First-principles data

crystal; case; method; remark; result
reaction Co(tmeda)* → Co* + tmeda* on Al/Co-terminated CoAl(110); tmeda: tetramethylethylenediamine; harmonic transition-state theory on RPBE//rev-vdW-DF2; "may include the slab's own magnetism; the program warned about an electronic state; no saddle was found on the path"; "log10(k_1/s⁻¹), forward step, T = 200 °C -2.6; log10(k_1/s⁻¹), forward step, T = 300 °C 0.3; log10(k_1/s⁻¹), forward step, T = 400 °C 2.3; log10 of the backward rate constant in site⁻¹ s⁻¹ at 300 °C and unit coverages 10.7"
ligand detachment step on Al₃Ti(110) with Al termination (Ti(CH₃CH(CH₂)CH₃)Br₃* → TiBr₃* + CH₃CH(CH₂)CH₃*); -; harmonic transition-state theory on r²SCAN+rVV10//rev-vdW-DF2; the same calculation in rev-vdW-DF2 missed its lab check on barriers; "log10(k_1/s⁻¹), forward step, T = 200 °C 8.0; log10(k_1/s⁻¹), forward step, T = 300 °C 8.8; log10(k_1/s⁻¹), forward step, T = 400 °C 9.4"
the reaction RuO3(OH)* → RuO4* + H* on Al-terminated RuAl(100); -; harmonic transition-state theory on r²SCAN+rVV10//rev-vdW-DF2; the same calculation in rev-vdW-DF2 missed its lab check on barriers; "log10(k_1/s⁻¹), forward step, T = 200 °C -3.4; log10(k_1/s⁻¹), forward step, T = 300 °C -0.6; log10(k_1/s⁻¹), forward step, T = 400 °C 1.4"
reaction Mo((CH3)3CN)2(N(CH3)2)* → Mo((CH3)3CN)2* + N(CH3)2* on Mo(110); -; harmonic transition-state theory on optB88-vdW//rev-vdW-DF2; the same calculation in rev-vdW-DF2 missed its lab check on barriers; "log10(k_1/s⁻¹), forward step, T = 200 °C 8.6; log10(k_1/s⁻¹), forward step, T = 300 °C 9.3; log10(k_1/s⁻¹), forward step, T = 400 °C 9.9"